First-principles data

In₄P₄SZn (R3m), (112̄0) face, 8.2 Å film by r2SCAN → ionization potential (IP) 5.50 eV
Bi₂MgTe₄ (R3̄m), isolated sheet, 1 layer by LDA → ionization potential (IP) 5.37 eV
ordered InTe₀.₂₅Se₀.₃₇₅S₀.₃₇₅, neutral Se antisite on the In site (SeIn) (site 7 of 8) in a sheet, 32-atom cell by PBEsol (remark: doubtful: the cell, or its vacuum, may be too small for this result) → ionization potential (IP) 5.09 eV
Hf₂PtSe₄Te₂, neutral Te-site vacancy (VTe) (next to 3 Hf) in a sheet, 27-atom cell by HISS (remark: doubtful) → ionization potential (IP) 5.72 eV
strontium tungsten oxide (SrWO₄) (Cmc2₁), (110) face, 7.5 Å film by HSE06 → ionization potential (IP) 6.85 eV
O₄TiW (P2₁), (001) face, 5.1 Å film by WC → ionization potential (IP) 5.90 eV
Hf₂S₆Ti, neutral S-site vacancy (VS) in a sheet, 36-atom cell by HISS → ionization potential (IP) 7.00 eV
CuF₄Pb (C2/m), (010) face, 8.6 Å film by LDA+U → ionization potential (IP) 8.07 eV